[transition-state theory on rev-vdW-DF2//r²SCAN+rVV10] clean (100)-oriented TiN surface, reaction [C6H5O3P]H* + MoCl5 → [C6H5O3P]MoCl4* + HCl at a full inhibitor layer of phenylphosphonic acid (bound by PhPO3H2 → PC6H6O3* + ½ H2; 4.5 per nm²), 1.78 nm² surface unit cell, gas-phase pressure of 10 Pa (remark: not checked against measurements; each molecule is taken to wait as the bound ion; from a constrained structure, not a true saddle; the adsorbed precursor is ionized, so this holds only at about one per cell; the final products' energy is unknown; with estimated vibrations): log10 of the net rate per site in s⁻¹, ignoring competing reactions (250 °C) = -23.7, log10 of the net rate per site in s⁻¹, ignoring competing reactions (400 °C) = -18.5, log10 of the net rate per site in s⁻¹, ignoring competing reactions (550 °C) = -15.5
[ωB97M-V//r²SCAN+rVV10] OH-terminated amorphous HfO₂ (6.7 OH nm⁻²), reaction HfCl4 → HfCl3* + Cl* at a full inhibitor layer of pinacolborane (bound by HBpin + H* → BC6H12O2* + H2; 3.3 per nm²), surface cell area 1.19 nm² (remark: not checked against measurements; one patch of a glass that a learned potential made; the top may be a constrained point on the way into the layer): transition-state energy (relative to the separated reactants) = 2.68 eV, shift of the transition-state energy by the inhibitor (inhibited less uninhibited surface, each at its best site) = 5.22 eV
[HSE06-D3(BJ)//r²SCAN+rVV10] hydroxylated wurtzite ZnO(0001) (5.6 bridging OH/nm²), reaction O-H* + Ru(EtCp)2 → O-Ru(EtCp)* + EtCpH (Ru(EtCp)2 = bis(ethylcyclopentadienyl)ruthenium), surface cell area 1.08 nm² (remark: not checked against measurements; the polar slab has an unscreened field): reaction energy (from the separated reactants to the adsorbed products) = 0.46 eV, reaction energy (from the separated reactants to the separated products) = 1.47 eV, desorption energy of the gaseous product = 1.01 eV
[optB88-vdW//r²SCAN+rVV10] alpha-cristobalite SiO₂(101) with 4.9 surface NH₂ sites/nm², reaction N-H* + Hf(MeCp)2Me(OMe) → N-Hf(MeCp)2Me* + MeOH (Hf(MeCp)2Me(OMe) = methoxo(methyl)bis(methylcyclopentadienyl)hafnium), surface cell area 1.63 nm² (remark: r2SCAN+rVV10 missed its lab check on barriers; the slab has a lower form; the surface is metastable, as it has a lower form): activation barrier (from the adsorbed state) = 1.26 eV, transition-state energy (relative to the separated reactants) = 0.10 eV
[optB88-vdW//r²SCAN+rVV10] clean W(110), reaction Hf(MeCp)2Me2 → C14H19Hf* + H* (by C-H scission; Hf(MeCp)2Me2 = dimethylbis(methylcyclopentadienyl)hafnium) at a full inhibitor layer of butanethiol (bound by BuSH → C4H9S* + ½ H2; 6.1 per nm²), surface cell area 1.48 nm² (remark: not checked against measurements; from a constrained structure, not a true saddle; the inhibitors move aside, over an unknown barrier): transition-state energy (relative to the separated reactants) = 6.66 eV, activation barrier (from the adsorbed state) = 7.35 eV, shift of the transition-state energy by the inhibitor (inhibited less uninhibited surface, each at its best site) = 8.32 eV
[transition-state theory on optB88-vdW//r²SCAN+rVV10] bare Cu(111), HfCl4 adsorbed on a full inhibitor layer of imidazole (bound by imidazole → C3H3N2* + ½ H2; 6.1 per nm²), 1.48 nm² cell, gas at 10 Pa (remark: not checked against measurements; with estimated vibrations): log10 of the equilibrium fractional coverage by the intact molecule, ignoring reactions (250 °C) = -8.0
[optB88-vdW//r²SCAN+rVV10] θ-TaN(0001), with a full layer of NH in the places of the next N, reaction N-H* + SiMe3(NMe2) → N-SiMe3* + HNMe2 (SiMe3(NMe2) = (dimethylamino)trimethylsilane), surface cell area 0.89 nm² (remark: not checked against measurements; a structure isn't fully relaxed; its electronic state is in doubt): reaction energy (from the separated reactants to the adsorbed products) = -0.81 eV, reaction energy (from the separated reactants to the separated products) = -0.29 eV, desorption energy of the gaseous product = 0.52 eV
[transition-state theory on optB88-vdW//r²SCAN+rVV10] clean Ru(0001), reaction [C8H18O3P]* + Ru(tmm)(CO)3 → [C8H18O3P]Ru(tmm)(CO)2* + CO (Ru(tmm)(CO)3 = tricarbonyl(trimethylenemethane)ruthenium) at a full inhibitor layer of octylphosphonic acid (bound by OctPO3H2 → PC8H18O3* + ½ H2; 5.7 per nm²), less one molecule per cell,, 1.57 nm² surface unit cell, gas-phase pressure of 10 Pa (remark: not checked against measurements; from a constrained structure, not a true saddle; the final products' energy is unknown; the reference layer relaxed to a lower form; with estimated vibrations): log10 of the net rate per site in s⁻¹, ignoring competing reactions (150 °C) = -48.0, log10 of the net rate per site in s⁻¹, ignoring competing reactions (250 °C) = -39.1, log10 of the net rate per site in s⁻¹, ignoring competing reactions (350 °C) = -33.0
[transition-state theory on r²SCAN+rVV10] amorphous Al2O3 with 7.2 F per nm², HfCl4 adsorbed on a full inhibitor layer of (dimethylamino)trimethylsilane (bound by SiMe3(NMe2) → SiMe3(NMe2)*; 0.9 per nm²), 1.11 nm² cell, gas at 10 Pa (remark: not checked against measurements; one patch of a glass that a learned potential made; the slab has a lower form; with estimated vibrations): log10 of the equilibrium fractional coverage by the intact molecule, ignoring reactions (250 °C) = -0.5